First-principles data

Task: estimate the DFT (PBEsol) result for GeSi3C4 (space group P3m1) (-1.5% biaxial strain in the (0001) plane).
Answer: out-of-plane strain normal to (0001) 0.346 %

Task: estimate the DFT (PBEsol) result for Ga3P2N (space group Cmc21, #36) (+1.6% [001] uniaxial strain) (remark: doubtful).
Answer: CBM effective mass 0.35 mₑ